formula, symmetry, method, Poisson's ratio (Hill average), longitudinal speed of sound in a polycrystal [km/s], transverse speed of sound in a polycrystal [km/s], elastic Debye temperature [K]
Mo3Cd, No. 223, GGA-PBEsol, 0.350, 5.636, 2.706, 359.9
TiSb, P213, HSE, 0.284, 5.199, 2.853, 353.5
half-Heusler HfPtPb, F-43m, r²SCAN, 0.315, 3.893, 2.022, 240.0
Sr3CdO4, No. 221, r²SCAN, 0.252, 5.692, 3.279, 428.0